Ge2Si3C2 in R3m, #160 was studied in HSE06 hybrid DFT, where its cell volume per atom equals 14.9 Å³/atom. Sr2ZnTe2F2 in P-4m2 was studied in HSE06 hybrid DFT (remark: without LO-TO splitting), where its highest Γ-point phonon frequency equals 275 cm-1. Within r2SCAN+D3(BJ), MgSb2F12 (magnesium hexafluoroantimonate) in P-1, #2 is found to have a cell volume per atom of 13.0 Å³/atom. Within HSE06 hybrid DFT, KRbO2 in C2/c, #15 (uniaxial strain ε = +1.5% along [001]) is found to have a lattice parameter a of 6.909 Å, a lattice constant b of 7.152 Å, a unit-cell edge length c of 6.789 Å, a crystallographic density Dx of 3.107 g/cc, an average distance from each atom to its closest neighbor of 2.108 Å and a smallest first-neighbour distance of potassium of 2.693 Å.